Calculations on PbCdSnTe3 (Imm2) with HSE06 (remark: doubtful: it includes the strain energy of another functional's geometry) yield a formation energy of -0.36 eV atom⁻¹.
With PBEsol, we obtain for Cd₄AsSe₂I (Ama2, #40) a formation energy of -0.42 eV atom⁻¹.
With HSE06, we obtain for V₂Sc (P6/mmm, #191) a formation energy of 0.22 eV atom⁻¹.
Calculations on NiV₂TiSi₂ (R3̄m, #166) with SevenNet-l3i5 (machine-learned potential) yield a formation energy of -0.06 eV atom⁻¹.
With SevenNet-l3i5 (machine-learned potential), we obtain for GaAg₂Au₂ (C2/c, #15) a formation energy of -0.09 eV atom⁻¹.
Calculations on InPd₂Ti (P4/mmm, #123) with AM05 (remark: doubtful: it includes the strain energy of another functional's geometry) yield a formation energy of -0.58 eV atom⁻¹.
Calculations on ScLaH₂I₄ (C2/m, #12) with rVV10 yield a formation energy of -1.39 eV atom⁻¹.
Calculations on W₃Ta₂N₅ (Amm2, #38) with vdW-DF-cx (remark: doubtful: it includes the strain energy of another functional's geometry) yield a formation energy of -0.93 eV atom⁻¹.
Calculations on ZnAl2SnN4 (P1) with r²SCAN+D3(BJ) yield a formation energy of -0.83 eV atom⁻¹.
Calculations on Co4Au5 (I4/mmm) with r2SCAN (remark: doubtful: it includes the strain energy of another functional's geometry) yield a formation energy of 0.20 eV atom⁻¹.
With PBEsol, we obtain for TaIrO₄ (P2/c, #13) a formation energy of -1.85 eV atom⁻¹.
Calculations on Al₂Ba₃O₆ (I4/mmm, #139) with r2SCAN yield a formation energy of -3.06 eV atom⁻¹. Experiment gives Al2Ba3O6 (Pa-3) a formation enthalpy of -845.58 kcal/mol (298 K).
Calculations on Hg₂Sr₃P₄ (C2/m, #12) with SOGGA yield a formation energy of -0.73 eV atom⁻¹.
Calculations on Y2AuCd (Fm-3m) with PBEsol yield a formation energy of -0.61 eV atom⁻¹.
Calculations on V₃TiSSe₇ (Pm, #6) with r²SCAN+D3(BJ) yield a formation energy of -0.94 eV atom⁻¹.
With PET-MAD-S 1.6 (machine-learned potential), we obtain for BeZn3TeS3 (Imm2) (Cm order with 42% unlike pairs) a formation energy of -0.87 eV atom⁻¹.
With PET-OMAD-S (machine-learned potential), we obtain for SnPd₅Ge (P4/mmm, #123) a formation energy of -0.55 eV atom⁻¹.
Calculations on KTe3 (C2/m) with LDA (remark: doubtful: it includes the strain energy of another functional's geometry) yield a formation energy of -0.37 eV atom⁻¹.
Calculations on MoCo5 (Cmmm) with mBEEF (remark: doubtful: it includes the strain energy of another functional's geometry) yield a formation energy of 0.07 eV atom⁻¹.
Calculations on GaAl5P5As (P3m1) with vdW-DF3-opt1 (remark: doubtful: it includes the strain energy of another functional's geometry) yield a formation energy of -0.59 eV atom⁻¹.
With r2SCAN, we obtain for AuAg₂K₃As₂ (P2/c, #13) a formation energy of -0.50 eV atom⁻¹.
Calculations on AuAgSiSSe₂ (P2₁, #4) with HSE06 yield a formation energy of -0.37 eV atom⁻¹.
Calculations on Ag2AuAl (P4/mmm) with HSE06 yield a formation energy of -0.06 eV atom⁻¹.
Calculations on NbTlNa₂O₄ (I4̄2m, #121) with MS-PBEl yield a formation energy of -1.98 eV atom⁻¹.